We ran LAK on r²SCAN geometries on an In atom (with a share of the trapped electrons; neighbours O at 2.19, 2.20, 2.25, 2.33 and 2.50 Å; nearest metal In at 2.95 Å; 2.49 Å from the defect) at an O vacancy holding one H (charge -1; as H on metal; the missing O was bonded to 1 In, 1 Ga and 1 Zn; nearest metals In at 1.9 Å, Ga at 2.0 Å, Zn at 2.4 Å, In at 2.5 Å and Ga at 3.0 Å) in amorphous In-Ga-Zn oxide (In:Ga:Zn = 3:2:1) (remark: such values missed their lab check, which had only other elements; a learned potential made the glass; it may ionize in a larger cell; metals trap two of the electrons, and in HSE06 such forms are almost never as stable as charge +1; includes a lasting rearrangement of the glass) and found that its quadrupole coupling C_Q of ¹¹⁵In is 170 MHz and its field-gradient asymmetry η is 0.68.
We ran r2SCAN on an In atom (bonded to 6 O; 3.80 Å from the defect) at interstitial H (charge -1; as H on metal; nearest metals Zn at 1.6 Å, Zn at 2.2 Å, Zn at 2.7 Å, In at 2.8 Å and Zn at 3.0 Å) in amorphous In-Zn oxide (In:Zn = 2:1) (remark: such values missed their lab check, which had only other elements; a learned potential made the glass; usually not the lowest form at this charge; includes a lasting rearrangement of the glass) and found that its quadrupole coupling C_Q of ¹¹⁵In is 135 MHz and its field-gradient asymmetry η is 0.75.
When an In atom (bonded to 5 O; 3.87 Å from the defect) at interstitial H (charge +1; as a hydroxyl; nearest metals Zn at 2.3 Å, Ga at 2.5 Å, In at 2.6 Å, In at 3.4 Å and In at 3.4 Å) in amorphous mixed oxide of indium, gallium and zinc in the atomic proportions 4:1:1 is calculated with r2SCAN (remark: such values missed their lab check, which had only other elements; a learned potential made the glass; includes a lasting rearrangement of the glass), the quadrupole coupling C_Q of ¹¹⁵In is 189 MHz and the field-gradient asymmetry η is 0.72.
When an In atom (bonded to 5 O; 3.58 Å from the defect) at an O vacancy (charge 0; the missing O was bonded to 1 In and 2 Ga; nearest metals Ga at 1.5 Å, Ga at 1.7 Å, In at 2.3 Å, In at 3.5 Å and In at 3.6 Å) in amorphous indium-gallium oxide (1:1 In:Ga) is calculated with HSE06 on r²SCAN geometries (remark: such values missed their lab check, which had only other elements; a learned potential made the glass), the quadrupole coupling C_Q of ¹¹⁵In is 415 MHz.
When an In atom (bonded to 5 O; 3.86 Å from the defect) at an O vacancy (charge +2; the missing O was bonded to 2 Ga and 1 Zn; nearest metals Zn at 2.2 Å, In at 2.5 Å, Ga at 2.7 Å, Ga at 3.0 Å and Zn at 3.2 Å) in amorphous In-Ga-Zn oxide (In:Ga:Zn = 2:3:1) is calculated with HSE06 on r²SCAN geometries (remark: such values missed their lab check, which had only other elements; a learned potential made the glass), the quadrupole coupling C_Q of ¹¹⁵In is 372 MHz.
We ran LAK on r²SCAN geometries on an In atom (bonded to 5 O; to 6 O without the defect; 3.75 Å from the defect) at an O vacancy holding two H (charge +2; as one H on metal and a hydroxyl; the missing O was bonded to 2 In and 1 Zn; nearest metals Zn at 1.9 Å, In at 2.3 Å, In at 2.5 Å, Zn at 2.7 Å and In at 3.4 Å) in amorphous indium-zinc oxide (5:1 In:Zn) (remark: such values missed their lab check, which had only other elements; a learned potential made the glass) and found that its quadrupole coupling C_Q of ¹¹⁵In is 187 MHz.
We ran LAK on r²SCAN geometries on an In atom (bonded to 5 O; 3.34 Å from the defect) at an O vacancy (charge +2; the missing O was bonded to 3 In and 1 Zn; nearest metals Zn at 2.1 Å, In at 2.5 Å, In at 2.6 Å, In at 2.8 Å and Zn at 3.1 Å) in amorphous In-Ga-Zn oxide (In:Ga:Zn = 5:1:3) (remark: such values missed their lab check, which had only other elements; a learned potential made the glass; includes a lasting rearrangement of the glass) and found that its quadrupole coupling C_Q of ¹¹⁵In is 159 MHz.
When an In atom (bonded to 5 O; 3.93 Å from the defect) at an O vacancy with one H 3.6 Å away (charge -1; as H on metal; the missing O was bonded to 3 In and 1 Ga; the metals nearest to the vacant site are Ga at 1.3 Å, In at 1.7 Å, In at 2.6 Å, In at 2.6 Å and In at 3.7 Å) in amorphous indium-gallium oxide (3:1 In:Ga) is calculated with r2SCAN (remark: such values missed their lab check, which had only other elements; a learned potential made the glass; metals trap two of the electrons, and in HSE06 such forms are almost never as stable as charge +1), the quadrupole coupling C_Q of ¹¹⁵In is -153 MHz and the field-gradient asymmetry η is 0.26.
When an In atom (bonded to 5 O; 2.64 Å from the defect) at interstitial H (charge -1; as a hydroxyl; nearest metals In at 2.6 Å, In at 2.6 Å, In at 2.8 Å, In at 2.9 Å and Zn at 2.9 Å) in amorphous mixed oxide of indium, gallium and zinc in the atomic proportions 10:1:1 is calculated with r2SCAN (remark: such values missed their lab check, which had only other elements; a learned potential made the glass; metals trap two of the electrons, and in HSE06 such forms are almost never as stable as charge +1; includes a lasting rearrangement of the glass), the quadrupole coupling C_Q of ¹¹⁵In is 233 MHz and the field-gradient asymmetry η is 0.47.
We ran HSE06 on r²SCAN geometries on an In atom (bonded to 6 O; to 5 O without the defect; 3.56 Å from the defect) at interstitial H (charge -1; as a hydroxyl; nearest metals Ga at 2.3 Å, In at 2.5 Å, In at 2.5 Å, In at 2.8 Å and Ga at 3.1 Å) in amorphous In-Ga oxide (In:Ga = 1:2) (remark: such values missed their lab check, which had only other elements; a learned potential made the glass; metals trap two of the electrons, and in HSE06 such forms are almost never as stable as charge +1; includes a lasting rearrangement of the glass) and found that its quadrupole coupling C_Q of ¹¹⁵In is 107 MHz.
When an In atom (bonded to 5 O at 2.09 to 2.22 Å) (the lower in coupling of 2 such) in amorphous In-Zn oxide (In:Zn = 1:2) (defect-free, quenched sample 7) is calculated with r²SCAN with semicore states (remark: such values missed their lab check, which had only other elements; a learned potential made the glass), the quadrupole coupling C_Q of ¹¹⁵In is 182 MHz.
We ran HSE06 on r²SCAN geometries on an In atom (bonded to 5 O; to 6 O without the defect; 3.53 Å from the defect) at an O vacancy (charge +2; the missing O was bonded to 3 In and 1 Zn; nearest metals In at 2.0 Å, Zn at 2.2 Å, In at 2.4 Å, In at 2.5 Å and In at 3.5 Å) in amorphous indium-zinc oxide (1:1 In:Zn) (remark: such values missed their lab check, which had only other elements; a learned potential made the glass; the sign means little, as η is near 1) and found that its quadrupole coupling C_Q of ¹¹⁵In is 199 MHz.
When an In atom (bonded to 6 O; 3.08 Å from the defect) at two interstitial H from a split H2 (charge 0; as one H on metal and a hydroxyl; the metals nearest to either H are In at 1.9 Å, In at 2.1 Å, In at 2.6 Å, In at 2.6 Å and In at 3.1 Å) in amorphous In2O3 is calculated with LAK on r²SCAN geometries (remark: such values missed their lab check, which had only other elements; a learned potential made the glass; includes a lasting rearrangement of the glass), the quadrupole coupling C_Q of ¹¹⁵In is -218 MHz.
When an In atom (bonded to 6 O at 2.16 to 2.31 Å) in amorphous indium-zinc oxide (1:3 In:Zn) (melt-quench model no. 6, without defects) is calculated with LAK on r²SCAN geometries (remark: such values missed their lab check, which had only other elements; a learned potential made the glass), the quadrupole coupling C_Q of ¹¹⁵In is 77 MHz.
We ran r²SCAN with semicore states on an In atom (bonded to 5 O at 2.05 to 2.49 Å) in amorphous In-Ga oxide (In:Ga = 2:1) (defect-free, quenched sample 6) (remark: such values missed their lab check, which had only other elements; a learned potential made the glass) and found that its quadrupole coupling C_Q of ¹¹⁵In is 183 MHz.
When an In atom (bonded to 5 O; 3.74 Å from the defect) at an O vacancy holding one H (charge +1; as H on metal; the missing O was bonded to 1 In, 1 Ga and 1 Zn; nearest metals Zn at 1.8 Å, In at 2.0 Å, Ga at 2.5 Å, Ga at 3.3 Å and In at 3.7 Å) in amorphous InGaZnO4 (cooled at 3 K/ps) is calculated with LAK on r²SCAN geometries (remark: such values missed their lab check, which had only other elements; a learned potential made the glass), the quadrupole coupling C_Q of ¹¹⁵In is 114 MHz.
We ran HSE06 on r²SCAN geometries on an In atom (bonded to 6 O; 3.22 Å from the defect) at interstitial H (charge +1; as a hydroxyl; nearest metals Zn at 2.5 Å, Zn at 2.6 Å, In at 2.8 Å, In at 2.8 Å and In at 3.2 Å) in amorphous mixed oxide of indium, gallium and zinc in the atomic proportions 2:1:2 (remark: such values missed their lab check, which had only other elements; a learned potential made the glass; includes a lasting rearrangement of the glass; the sign means little, as η is near 1) and found that its quadrupole coupling C_Q of ¹¹⁵In is -284 MHz.
We ran HSE06 on r²SCAN geometries on an In atom (bonded to 5 O; 3.44 Å from the defect) at interstitial H (charge +1; as a hydroxyl; nearest metals In at 2.4 Å, Zn at 2.6 Å, In at 2.6 Å, In at 2.9 Å and Ga at 3.0 Å) in amorphous In-Ga-Zn oxide (In:Ga:Zn = 3:1:1) (remark: such values missed their lab check, which had only other elements; a learned potential made the glass) and found that its quadrupole coupling C_Q of ¹¹⁵In is -322 MHz.
We ran r2SCAN on an In atom (bonded to 5 O; 3.96 Å from the defect) at an O vacancy with one H 2.9 Å away (charge -1; as H on metal; the missing O was bonded to 1 Ga and 2 Zn; the metals nearest to the vacant site are Ga at 1.5 Å, Zn at 1.7 Å, Zn at 1.8 Å, Zn at 2.7 Å and Ga at 3.3 Å) in amorphous mixed oxide of indium, gallium and zinc in the atomic proportions 1:3:6 (remark: such values missed their lab check, which had only other elements; a learned potential made the glass; metals trap two of the electrons, and in HSE06 such forms are almost never as stable as charge +1) and found that its quadrupole coupling C_Q of ¹¹⁵In is 194 MHz and its field-gradient asymmetry η is 0.73.